Simulation summary

rVV10 gives phosphorus pentachloride in P2_1/c a min. optical phonon freq. at Γ (imag. as negative) of 13.39 cm^-1.
BEEF-vdW gives PtSnSSe3 in Pm a min. optical phonon freq. at Γ (imag. as negative) of 80.83 cm^-1.
GGA-PBEsol gives Sr6N2BiP in Fm-3m a min. optical phonon freq. at Γ (imag. as negative) of -44.45 cm^-1.
HSE predicts that the potassium uranium fluoride KUF6 in R-3 (remark: doubtful) has a min. optical phonon freq. at Γ (imag. as negative) of 47.88 cm^-1.
MACE-MPA-0 (machine-learned potential) predicts that intermetallic Mg4PdPt2 in R-3m has a min. optical phonon freq. at Γ (imag. as negative) of 67.77 cm^-1.
DFT-LDA gives intermetallic Ti5FeZn4 in P4/mmm a min. optical phonon freq. at Γ (imag. as negative) of 55.86 cm^-1.
HSE06+D3(BJ) gives IFCl2 in P-1 a min. optical phonon freq. at Γ (imag. as negative) of 40.74 cm^-1.
Stillinger-Weber (force field) gives Cd2Zn4S3Se3 in P3m1 a min. optical phonon freq. at Γ (imag. as negative) of 41.36 cm^-1.
PET-OMAD-S (machine-learned potential) predicts that ordered Sn0.5Ge0.1875Si0.3125 in Pm has a min. optical phonon freq. at Γ (imag. as negative) of 27.81 cm^-1.
HSE gives rock-salt yttrium mononitride in Fm-3m (+1.6% equibiaxial strain in (110)) a min. optical phonon freq. at Γ (imag. as negative) of 161.0 cm^-1.
PET-OMAD-S (machine-learned potential) predicts that bismuth nickelate in R3c has a min. optical phonon freq. at Γ (imag. as negative) of 94.74 cm^-1.
rev-vdW-DF2 gives intermetallic V3In in P4/mmm a min. optical phonon freq. at Γ (imag. as negative) of 145.6 cm^-1.
GGA-PBEsol gives strontium dicarbide in P-1 (lattice fixed to that of CaC2) a min. optical phonon freq. at Γ (imag. as negative) of 255.7 cm^-1, a mean high-frequency relative permittivity of 4.382 and a direction-averaged n(0) of 2.093.
MACE-MPA-0 (machine-learned potential) predicts that the hafnium titanium nickel germanide HfTiNi2Ge4 in P4mm has a min. optical phonon freq. at Γ (imag. as negative) of 85.20 cm^-1.
PET-OMat-S (machine-learned potential) gives intermetallic FePd2Ni in P2/m a min. optical phonon freq. at Γ (imag. as negative) of 74.03 cm^-1.
HSE gives intermetallic Ti2VAu in P4_2/mmc a min. optical phonon freq. at Γ (imag. as negative) of 102.3 cm^-1.
PET-OMat-S (machine-learned potential) gives intermetallic CsSrBi in P4/nmm a min. optical phonon freq. at Γ (imag. as negative) of 30.13 cm^-1.
GFN1-xTB (tight binding) predicts that B4P3As in P3m1 has a min. optical phonon freq. at Γ (imag. as negative) of 124.1 cm^-1.
BEEF-vdW predicts that InGa3AsBi3 in Amm2 has a min. optical phonon freq. at Γ (imag. as negative) of 15.57 cm^-1.
GGA-PBEsol predicts that intermetallic NbRuCoGa in F-43m has a min. optical phonon freq. at Γ (imag. as negative) of 192.2 cm^-1.
PET-OMat-S (machine-learned potential) gives Ti3Co2PdSi3 in Cm a min. optical phonon freq. at Γ (imag. as negative) of 94.53 cm^-1.
MACE-MPA-0 (machine-learned potential) gives the lanthanum rhodium palladium arsenide La2Rh4PdAs3 in P-4m2 a min. optical phonon freq. at Γ (imag. as negative) of -36.68 cm^-1.
SevenNet-l3i5 (machine-learned potential) gives the vanadium nickel silicide V6NiSi in Pm-3 a min. optical phonon freq. at Γ (imag. as negative) of 156.0 cm^-1.
rev-vdW-DF2 gives scandium polonide in P6_3/mmc a min. optical phonon freq. at Γ (imag. as negative) of 70.11 cm^-1.